Simulation summary

formula & space group & system & theory & remark & result \\
\hline
AlSiSe & No. 166 & - & rev-vdW-DF2 & - & volume per atom 24 A^3/atom \\
CaAl2O4 & No. 182 & - & DFT-HSE06 & - & lowest optical-branch frequency at the BZ center (negative for an imaginary mode) -175.1 cm⁻¹ \\
wurtz-stannite AgCd2GaSe4 & Pmn21 & - & MACE-MPA-0 (machine-learned potential) & without LO-TO splitting & maximum zone-center phonon frequency (no LO-TO splitting) 223 cm⁻¹ \\
ScSb2Se4Br & C2/m & - & DFT-r2SCAN & - & ρ_calc 5.142 g/cc; average nearest-neighbor distance ⟨d_NN⟩ 2.775 Å; a 13.31 Å; lattice parameter b 3.890 Å; unit-cell edge length c 9.881 Å; conventional unit cell angle β 120.3 deg \\
BAl6Sb6As & No. 160 & - & PET-OMAD-S (machine-learned potential) & without LO-TO splitting & maximum zone-center phonon frequency (no LO-TO splitting) 533 cm⁻¹ \\
Ba2SiGeSe6 & C2 & - & HISS & - & calculated VBM–CBM gap 2.8 eV \\
Hf4ZnN2S & P-6m2 & - & MACE-MPA-0 (machine-learned potential) & - & elastic constant C44 82.19 GPa; ν_H 0.285; longitudinal wave speed c_L in a polycrystal 4.644 km/s; polycrystalline transverse sound velocity 2.545 km/s; θ_D from elastic constants 341.8 K \\
ordered Cd0.25Zn0.75WO4 & No. 3 & - & DFT-PBEsol & - & Voigt–Reuss–Hill shear modulus 46.79 GPa; isotropic Young's modulus in the Voigt–Reuss–Hill (VRH) scheme 126.9 GPa; ν_H 0.356; longitudinal wave speed c_L in a polycrystal 5.126 km/s; polycrystalline transverse sound velocity 2.425 km/s \\
ScIn2N3 & No. 156 & -2% biaxial strain in the (0001) plane & DFT-r2SCAN & - & elastic strain energy 11.58 meV atom⁻¹; average in-plane stress (tensile positive) -5.971 GPa \\
Y6In2O & No. 225 & - & DFT-PBEsol & - & ν_H 0.261; longitudinal wave speed c_L in a polycrystal 4.454 km/s; polycrystalline transverse sound velocity 2.534 km/s; θ_D from elastic constants 289.7 K \\
graphite (C) & No. 194 & +2% uniaxial strain along [1-100] & GFN1-xTB (tight binding) & - & elastic strain energy 11.12 meV atom⁻¹; uniaxial tensile stress (negative in compression) 20.67 GPa \\
SnPt3S8 & No. 164 & - & rVV10 & without LO-TO splitting & maximum zone-center phonon frequency (no LO-TO splitting) 339 cm⁻¹ \\